crystal; case; functional; E_vac − E_F [eV]
HfVS4; isolated sheet; DFT (PBE); 5.87